Computed values

BaCuSO [Pmmm], -1.5% [001] uniaxial strain by HSE -> density of states within about 0.2 eV of the Fermi level 0.194 states/eV per atom, mean Fermi velocity 7.520 10⁵ m/s, energy relative to the unstrained cell 0.721 meV/atom, uniaxial stress, positive in tension -0.723 GPa
CuMnS2 [P63/mmc], at the lattice parameters of CuCoS2 by vdW-DF -> density of states within about 0.2 eV of the Fermi level 0.332 states/eV per atom, spin polarisation near the Fermi level -94.55 %, largest spin moment on one atom 1.904 μB
MnFe5CoNi [Immm], +3% equibiaxial strain in (001) by r²SCAN-L -> density of states within about 0.2 eV of the Fermi level 0.910 states/eV per atom, spin polarisation near the Fermi level -23.47 %, largest spin moment on one atom 2.604 μB
Mn3As [Cmcm] by r²SCAN (remark: not the ground state) -> density of states within about 0.2 eV of the Fermi level 0.678 states/eV per atom, spin polarisation near the Fermi level -34.14 %, largest spin moment on one atom 4.050 μB
V2MoTiN4 [P-6m2] by GGA-PBEsol -> density of states within about 0.2 eV of the Fermi level 0.560 states/eV per atom, shear modulus (Hill average) 219.6 GPa, Young's modulus (Hill average) 541.1 GPa, elastic constant C11 575.4 GPa, elastic constant C12 197.4 GPa, elastic constant C13 183.9 GPa
NiTeBr [R3m], at the lattice parameters of RhTeBr by DFT-LDA -> density of states within about 0.2 eV of the Fermi level 1.060 states/eV per atom, mean Fermi velocity 2.573 10⁵ m/s, largest spin moment on one atom 0.000 μB
LaPtPb2Si [I4mm], +2.4% uniaxial strain along [110] by HSE -> density of states within about 0.2 eV of the Fermi level 0.262 states/eV per atom
TaV5Rh2 [P-4m2], +2% biaxial strain in the (001) plane by DFT-LDA (remark: doubtful: the average over energy may be far from the value at the Fermi level itself, and can even change the other way) -> density of states within about 0.2 eV of the Fermi level 0.869 states/eV per atom
Cr2ZrTi2CO4 [Imm2], on the lattice of Cr2ZrTi2CN4 by MS-PBEl (remark: doubtful) -> density of states within about 0.2 eV of the Fermi level 0.487 states/eV per atom, spin polarisation near the Fermi level 4.54 %, largest spin moment on one atom 2.855 μB
MnFe6Co [P4/mmm], -0.75% [001] uniaxial strain by GGA-PBEsol -> density of states within about 0.2 eV of the Fermi level 1.009 states/eV per atom, spin polarisation near the Fermi level 32.92 %, largest spin moment on one atom 2.261 μB, energy relative to the unstrained cell 0.377 meV/atom, uniaxial stress, positive in tension -1.381 GPa
MgYAu2 [P63/mmc] by r²SCAN -> density of states within about 0.2 eV of the Fermi level 0.602 states/eV per atom, shear modulus (Hill average) 32.85 GPa, Young's modulus (Hill average) 88.28 GPa, elastic constant C11 136.7 GPa, elastic constant C12 75.64 GPa, elastic constant C13 67.40 GPa
PoSe3 [Im-3m], +0.75% equibiaxial strain in (001) by MS0 -> density of states within about 0.2 eV of the Fermi level 0.563 states/eV per atom, mean Fermi velocity 12.82 10⁵ m/s, energy relative to the unstrained cell 0.646 meV/atom, mean in-plane stress, positive in tension 0.897 GPa
Y3Co2Zn [P4/mmm] by WC -> density of states within about 0.2 eV of the Fermi level 0.633 states/eV per atom, spin polarisation near the Fermi level 0.86 %, largest spin moment on one atom 0.529 μB
Ti5Al2C3 [R-3m], +1% [11-20] uniaxial strain by vdW-DF-cx -> density of states within about 0.2 eV of the Fermi level 0.340 states/eV per atom
IrPt4Ag3 [P3m1] by r²SCAN -> density of states within about 0.2 eV of the Fermi level 0.971 states/eV per atom, spin polarisation near the Fermi level -1.29 %
NiFe [P42/mmc], starting from the P42/mmc structure by HISS -> density of states within about 0.2 eV of the Fermi level 0.277 states/eV per atom, spin polarisation near the Fermi level -39.40 %, largest spin moment on one atom 3.374 μB; vs observed: Fe0.5Ni0.5 (alloy, Fm-3m): ordered moment = 2.6 μB (for Fe, neutron diffraction and magnetometry)
Ag3Cu3Sn2 [R3m], at 1.5 GPa by r²SCAN -> density of states within about 0.2 eV of the Fermi level 0.211 states/eV per atom
W [Fd-3m], +2.25% equibiaxial strain in (001) by r²SCAN+rVV10 -> density of states within about 0.2 eV of the Fermi level 1.170 states/eV per atom
NiIrCu6 [P4/mmm], +2% (001) biaxial strain, out-of-plane dimension fixed by r²SCAN -> density of states within about 0.2 eV of the Fermi level 0.706 states/eV per atom, energy relative to the unstrained cell 10.33 meV/atom, mean in-plane stress, positive in tension 7.003 GPa
PtZrSe3Te [Pm] by rev-vdW-DF2 -> density of states within about 0.2 eV of the Fermi level 0.221 states/eV per atom
LaBi [P4/mmm], on the lattice of LaSb by GGA-PBEsol -> density of states within about 0.2 eV of the Fermi level 0.478 states/eV per atom, shear modulus (Hill average) 25.00 GPa, Young's modulus (Hill average) 67.47 GPa, elastic constant C11 129.8 GPa, elastic constant C12 56.54 GPa, elastic constant C13 43.41 GPa
Sc2AlSi2 [Immm] by HSE -> density of states within about 0.2 eV of the Fermi level 0.375 states/eV per atom, shear modulus (Hill average) 72.85 GPa, Young's modulus (Hill average) 178.4 GPa, Poisson's ratio (Hill average) 0.225, longitudinal speed of sound in a polycrystal 7.891 km/s, transverse speed of sound in a polycrystal 4.702 km/s
La3YBiSb3 [Amm2] by r²SCAN -> density of states within about 0.2 eV of the Fermi level 0.087 states/eV per atom
Ru4Pd4Ni [I4/mmm], ε = +3% along [001], all other strain components zero by DFT-LDA -> density of states within about 0.2 eV of the Fermi level 1.545 states/eV per atom